DFT results

RbH₂PO₄·H₂O (space group #14) was studied in r²SCAN, where its largest ωLO among the polar modes equals 3704 cm-1.

LaMn₂O₁₂Sr₃W₂ (space group #1) was studied in r²SCAN+U and HSE06, where its largest ωLO among the polar modes equals 797 cm-1.

Within r²SCAN+U and HSE06, CrSO4·3H2O (space group Cc) is found to have a largest ωLO among the polar modes of 3605 cm-1.

KLaP4O12 (space group P21) was studied in r²SCAN, where its largest ωLO among the polar modes equals 1323 cm-1.

Within r²SCAN and HSE06, La₆O₁₂Rh (space group #148) is found to have a largest ωLO among the polar modes of 614 cm-1.

Within r²SCAN and r²SCAN+rVV10, MoO₈P₂ (space group #12) is found to have a largest ωLO among the polar modes of 1363 cm-1.

NASICON-type As₃KO₁₂Zr₂ was studied in r²SCAN, where its largest ωLO among the polar modes equals 1020 cm-1.

Within r²SCAN and r²SCAN+rVV10, Cd3Te2Se (space group Cc) is found to have a largest ωLO among the polar modes of 191 cm-1.